Computed values

OsSr2O5 in Pnma
functional: DFT-r2SCAN
band-gap shift per unit pressure: -10.6 meV/GPa
calculated derivative of the band gap with respect to ln V: 1.04 eV
calculated rate of change of the minimum vertical gap with the natural logarithm of volume: 1.49 eV
volume dependence of the magnetic moment, ∂ln m/∂ln V: 0.34
bulk modulus under hydrostatic loading: 98.4 GPa